Calculated properties

[an optimally tuned hybrid with spin-orbit coupling] BaMg2P2 (P-3m1): theoretical bandgap energy = 2.02 eV
[r2SCAN+rVV10] Al4RhSr (Pmma, #51): modulus of rigidity = 48 GPa, Young modulus = 116 GPa
[time-dependent r2SCAN] V4CaS8 (Cm, #8): energy of the dominant peak in the electron energy-loss spectrum from time-dependent DFT = 21.2 eV
[r2SCAN+rVV10] ordered Sn0.75Ge0.25Te (R3m, #160): enthalpy of formation = -0.21 eV atom⁻¹
[G0W0 from r2SCAN, before the exciton] LiBS3 (Pnma, #62): theoretical fundamental gap from G0W0 without electron–hole interaction = 2.98 eV
[PBEsol] MoYC2(101) (Pnma, #62): electron work function = 2.54 eV
[r2SCAN+U] columbite Nb2CuO6: phonon mean free path at 50% cumulative lattice thermal conductivity at 300 K (BTE, r2SCAN+U) = 19.3 nm, 4-phonon to total scattering rate ratio τ_4ph⁻¹/τ_tot⁻¹ for heat-carrying modes (phonon BTE, r2SCAN+U, 300 K) = 7.3 %, fraction of bulk lattice thermal conductivity retained at a grain size of 50 nm (300 K, r2SCAN+U) = 70.8 %
[Boltzmann equation in the hybrid HSE06] MgZn4O5 (P3m1): max-to-min anisotropy ratio of the phonon thermal conductivity at 300 K from HSE06 BTE calculations = 1.86, lattice thermal conductivity along the least conductive direction at 300 K (BTE, HSE06) = 21.92 W/(m K), phonon ⟨Γ/ω⟩ at 300 K (HSE06, BTE) = 0.88 %, HSE06 lattice thermal conductivity κ_lat at 300 K, averaged over x, y and z = 34.5 W/(m K)
[r2SCAN] Al2MgSiN4 (Pmn21, #31): cell volume per atom = 10.5 Å³/atom
[HSE06] V2GdO4 (Pnma, #62): theoretical smallest direct gap = 0.80 eV, theoretical E_gap with SO coupling = 0.76 eV
[HSE06] diopside (CaMgSi2O6) (C2/c): enthalpy of formation = -3.04 eV atom⁻¹; vs measured: formation enthalpy -3206.2 kJ/mol (diopside, 298 K)
[r2SCAN+rVV10] Nd6PrSe8 (Fm-3m, #225): enthalpy of formation = -2.16 eV atom⁻¹
[r2SCAN] CdSc8S4 (I4/m): enthalpy of formation = -1.29 eV atom⁻¹
[HSE06] CrAsSe3 (C2/m, #12): theoretical smallest direct gap = 0.70 eV
[Boltzmann equation in r2SCAN, with Li's mass set to 39.1] PtLi2O2 (Immm, #71), temperature: 300, mass of: Li, mass: 39.1: wave-like tunneling fraction of the lattice thermal conductivity at 300 K from the Boltzmann transport equation in r2SCAN with the mass of one element altered = 2.66 %, four-phonon contribution to the total scattering rate of heat-carrying phonons at 300 K with one element's mass modified (BTE, r2SCAN) = 22.1 %, phonon MFP at 50% κ_L accumulation at 300 K from the r2SCAN BTE with the atomic mass of one element modified = 15.4 nm, κ_L along a at 300 K (BTE, r2SCAN, one element's mass modified) = 13.53 W/(m K), phonon thermal conductivity along the b axis at T = 300 K from r²SCAN Boltzmann transport calculations with the mass of one atomic species modified = 6.60 W/(m K), phonon thermal conductivity in the c direction at 300 K from the BTE with r2SCAN force constants and one element assigned a different mass = 5.55 W/(m K)
[DD-RSH-CAM with spin-orbit coupling] 2H-NiBaO3 (P63/mmc, #194): theoretical excess of the smallest direct bandgap over the fundamental bandgap at the DD-RSH-CAM level = 0.00 eV
[HSE06] CO2 phase III: theoretical smallest direct gap = 8.75 eV
[r2SCAN] In2Ba (Imma, #74): cell volume per atom = 32.6 Å³/atom
[HSE06] Li2BaMg(PO4)2 (P-3): HSE06 lattice thermal conductivity in the a direction at 300 K from the phonon BTE = 2.73 W/(m K), HSE06 phonon thermal conductivity in the b direction at 300 K from Boltzmann transport theory = 2.73 W/(m K), lattice thermal conductivity along the c axis at 300 K (BTE, HSE06) = 1.73 W/(m K), mean free path above which phonons carry half of the heat at 300 K (Boltzmann transport, HSE06) = 25.8 nm, κ_L,avg (300 K, isotopically pure, BTE, HSE06) = 2.42 W/(m K), HSE06-BTE ratio of four-phonon to total scattering for heat-conducting modes at T = 300 K = 10.9 %
[r2SCAN] TiSe2O6 (P21/c, #14): density ρ = 3.46 g/cc, energy above the convex hull of competing phases = -54 meV/atom, E_coh per atom = 4.61 eV atom⁻¹
[phonons alone in r2SCAN, at 300 K] La2Mg2Al15 (R-3m): electron MFP at 300 K (r²SCAN, incl. SOC correction if any) = 6.4 nm, phonon-limited electrical resistivity at 300 K (r2SCAN, including any spin-orbit correction) = 23.44 μΩ·cm
[r2SCAN] Al2Te4O11 (P21/c): theoretical bandgap energy = 3.22 eV
[r2SCAN] ordered Mg0.75Zn0.25O (Pmn21, #31): total magnetic moment per atom = 0.00 μ_B/atom
[r2SCAN] Ni3Fe2(20-1) (C2/m, #12): electron work function = 3.95 eV
[an index that was given by hand] Ti5Bi4 (I4/m), gap: HSE06, wavelength: 365, period: 100, width: 30, height: 150 (remark: with an index that was given by hand): extinction ratio of the wire-grid polariser at a wavelength of 365 nm = 28.3 dB, wire-grid transmittance T at λ = 365 nm = 67 %, optical constant n of the film at a wavelength of 365 nm = 2.18, film k at 365 nm = 2.87
[r2SCAN] Sr3GeBr2(001) (C2/m, #12): surface energy γ = 0.29 J m-2
[r2SCAN] CdMg2SeS2(110) (Cmc21, #36): surface energy γ = 0.50 J m-2
[a learned potential, harmonic, on a structure that the potential relaxed and DFT didn't] ZnBaSi (P63/mmc, #194): lowest zone-center optical phonon frequency (MLIP, imaginary shown as negative) = 70 cm^-1, ω_max(Γ) (MLIP, no LO-TO splitting) = 261 cm^-1, lowest vibrational wavenumber among modes that double the unit cell (machine-learned force field, negative when imaginary) = 43 cm^-1, frequency of the most unstable phonon mode with a machine-learned interatomic potential (negative, or 0 if all modes are stable) = 0 cm^-1, MLIP maximum phonon frequency = 292 cm^-1, average phonon frequency from a machine-learning interatomic potential = 144 cm^-1
[r2SCAN+rVV10] Zr5Sb3As (P63/mcm, #193): density ρ = 7.84 g/cc, energy above the convex hull of competing phases = 14 meV/atom, E_coh per atom = 5.57 eV atom⁻¹, DOS(E_F) = 0.63 per eV per atom
[r2SCAN] CdAu3Li (C2/c, #15): density ρ = 13.73 g/cc, energy above the convex hull of competing phases = 12 meV/atom, E_coh per atom = 2.91 eV atom⁻¹, DOS(E_F) = 0.27 per eV per atom
[r2SCAN with the gap of HSE06, with independent particles] GdHIF (R-3m, #166): film k at 193 nm = 0.65, optical constant n of the film at a wavelength of 193 nm = 2.86
[HSE06] Hf2CN4 (P-3m1, #164): enthalpy of formation = -1.17 eV atom⁻¹